Computed values

| compound | space group | method | result |
|---|---|---|---|
| Zr6Ba2BBr17 | No. 87 | r2SCAN+rVV10 | barium 5p occupation number per atom 6.0; VBM-referenced center of mass of the occupied Ba 5p partial DOS -13.84 eV; zirconium 4d occupation number per atom 2.9; boron 2p occupation number per atom 2.6; VBM-referenced center of mass of the occupied B 2p partial DOS -1.94 eV; bromine 4p occupation number per atom 5.4 |
| scandium telluride (Sc8Te) | No. 139 | DFT-r2SCAN | scandium 3d occupation number per atom 1.9; EF-referenced center of mass of the occupied Sc 3d partial DOS -0.92 eV; tellurium 5s occupation number per atom 1.7; EF-referenced center of mass of the occupied Te 5s partial DOS -12.88 eV; tellurium 5p occupation number per atom 4.6; EF-referenced center of mass of the occupied Te 5p partial DOS -4.80 eV |
| RbRhIO6 | P312 | DFT-r2SCAN | oxygen 2p occupation number per atom 4.9; VBM-referenced center of mass of the occupied O 2p partial DOS -3.47 eV |
| zirconium palladium telluride (Zr2Pd9Te) | No. 123 | DFT-r2SCAN | tellurium 5p occupation number per atom 4.1; EF-referenced center of mass of the occupied Te 5p partial DOS -4.50 eV |
| thallium bismuth indium iodide (Tl2BiInI6) | No. 146 | r2SCAN+rVV10 | indium 5s occupation number per atom 1.9; VBM-referenced center of mass of the occupied In 5s partial DOS -3.37 eV; indium 5p occupation number per atom 1.1; iodine 5p occupation number per atom 5.2; VBM-referenced center of mass of the occupied I 5p partial DOS -2.60 eV |
| LiOsWO6 | P42nm | DFT-r2SCAN | osmium 5d occupation number per atom 5.2; VBM-referenced center of mass of the occupied Os 5d partial DOS -4.56 eV; tungsten 5d occupation number per atom 3.1; VBM-referenced center of mass of the occupied W 5d partial DOS -5.52 eV; oxygen 2p occupation number per atom 4.9; VBM-referenced center of mass of the occupied O 2p partial DOS -4.10 eV |
| sodium calcium plutonium sulfide (Na2Ca3PuS6) | No. 12 | DFT-r2SCAN | plutonium 6d occupation number per atom 2.4; plutonium 5f occupation number per atom 5.0; VBM-referenced center of mass of the occupied Pu 5f partial DOS -1.38 eV; sulfur 3p occupation number per atom 5.1; VBM-referenced center of mass of the occupied S 3p partial DOS -1.69 eV |
| lanthanum palladium germanide (LaPd3Ge2) | No. 12 | DFT-r2SCAN | germanium 4s occupation number per atom 1.4; EF-referenced center of mass of the occupied Ge 4s partial DOS -8.89 eV; germanium 4p occupation number per atom 2.8; EF-referenced center of mass of the occupied Ge 4p partial DOS -3.25 eV |
| NaFe2(SO3)2(OH)·H2O | No. 2 | r2SCAN+U+rVV10 | oxygen 2p occupation number per atom 4.9; VBM-referenced center of mass of the occupied O 2p partial DOS -5.12 eV |
| La3Au2Zn | Cmmm | DFT-r2SCAN | zinc 3d occupation number per atom 9.9; EF-referenced center of mass of the occupied Zn 3d partial DOS -7.20 eV |
| Si3O2Cl8 | No. 62 | r2SCAN+rVV10 | silicon 3p occupation number per atom 1.1; VBM-referenced center of mass of the occupied Si 3p partial DOS -3.75 eV; oxygen 2p occupation number per atom 5.2; VBM-referenced center of mass of the occupied O 2p partial DOS -3.57 eV; chlorine 3p occupation number per atom 5.3; VBM-referenced center of mass of the occupied Cl 3p partial DOS -1.48 eV |
| calcium copper chromium telluride (CaCuCrTe3) | No. 11 | r2SCAN+rVV10 | copper 3d occupation number per atom 9.8; VBM-referenced center of mass of the occupied Cu 3d partial DOS -2.88 eV; chromium 3d occupation number per atom 4.8; VBM-referenced center of mass of the occupied Cr 3d partial DOS -2.81 eV; tellurium 5s occupation number per atom 1.8; VBM-referenced center of mass of the occupied Te 5s partial DOS -11.74 eV |
| Ca-Mg-Ag compound Ca6MgAg | No. 139 | DFT-r2SCAN | silver 4d occupation number per atom 9.9; EF-referenced center of mass of the occupied Ag 4d partial DOS -4.68 eV |
| NiLiGeO4 | No. 74 | r2SCAN+U | nickel 3d occupation number per atom 8.1; VBM-referenced center of mass of the occupied Ni 3d partial DOS -3.68 eV; germanium 4s occupation number per atom 0.6; VBM-referenced center of mass of the occupied Ge 4s partial DOS -8.04 eV; germanium 4p occupation number per atom 0.9; VBM-referenced center of mass of the occupied Ge 4p partial DOS -5.21 eV |
| Sr-Y-Pt compound Sr3YPt8 | No. 160 | DFT-r2SCAN | yttrium 4d occupation number per atom 2.0; EF-referenced center of mass of the occupied Y 4d partial DOS -3.20 eV; platinum 5d occupation number per atom 9.1; EF-referenced center of mass of the occupied Pt 5d partial DOS -3.31 eV |
| Ca-Au-Bi compound CaAuBi2 | No. 129 | r2SCAN+rVV10 | gold 5d occupation number per atom 9.8; EF-referenced center of mass of the occupied Au 5d partial DOS -4.68 eV; bismuth 6s occupation number per atom 1.9; EF-referenced center of mass of the occupied Bi 6s partial DOS -11.01 eV; bismuth 6p occupation number per atom 3.7; EF-referenced center of mass of the occupied Bi 6p partial DOS -2.69 eV |
| YScMg2 | Fm-3m | DFT-r2SCAN | yttrium 4d occupation number per atom 2.7; EF-referenced center of mass of the occupied Y 4d partial DOS -1.09 eV; scandium 3d occupation number per atom 1.9; EF-referenced center of mass of the occupied Sc 3d partial DOS -0.84 eV |
| tantalum cobalt arsenide (Ta4CoAs) | No. 97 | DFT-r2SCAN | arsenic 4p occupation number per atom 3.6; EF-referenced center of mass of the occupied As 4p partial DOS -5.58 eV |
| lanthanum iridium sulfide (La3IrS2) | No. 139 | r2SCAN+rVV10 | sulfur 3p occupation number per atom 4.6; EF-referenced center of mass of the occupied S 3p partial DOS -4.49 eV |
| La-Pt-Cu compound La4Pt3Cu | No. 25 | DFT-r2SCAN | copper 3d occupation number per atom 9.7; EF-referenced center of mass of the occupied Cu 3d partial DOS -3.17 eV |
| Ba3Sr4B3O9F5 | No. 186 | DFT-r2SCAN | barium 5p occupation number per atom 5.9; VBM-referenced center of mass of the occupied Ba 5p partial DOS -10.89 eV; boron 2p occupation number per atom 1.1; VBM-referenced center of mass of the occupied B 2p partial DOS -3.83 eV; oxygen 2p occupation number per atom 5.1; VBM-referenced center of mass of the occupied O 2p partial DOS -2.15 eV |
| SrTeO3·H2O | No. 14 | r2SCAN+rVV10 | hydrogen 1s occupation number per atom 0.4; VBM-referenced center of mass of the occupied H 1s partial DOS -6.70 eV; tellurium 5s occupation number per atom 1.3; VBM-referenced center of mass of the occupied Te 5s partial DOS -7.56 eV; tellurium 5p occupation number per atom 2.0; VBM-referenced center of mass of the occupied Te 5p partial DOS -3.55 eV |
| V3Ni5 | Cmmm | DFT-r2SCAN | vanadium 3d occupation number per atom 4.0; EF-referenced center of mass of the occupied V 3d partial DOS -2.18 eV; nickel 3d occupation number per atom 8.8; EF-referenced center of mass of the occupied Ni 3d partial DOS -2.42 eV |
| TiRhGa5 | P4/mmm | DFT-r2SCAN | titanium 3d occupation number per atom 3.0; EF-referenced center of mass of the occupied Ti 3d partial DOS -2.15 eV; rhodium 4d occupation number per atom 8.4; EF-referenced center of mass of the occupied Rh 4d partial DOS -3.45 eV; gallium 4s occupation number per atom 1.0; EF-referenced center of mass of the occupied Ga 4s partial DOS -7.22 eV |